Q: What does DFT-r2SCAN give for Ag2 Sc1 Zn6 in Immm?
A: The resistivity–mean free path product along the worst axis is 14.7 ×10⁻¹⁶ Ω m².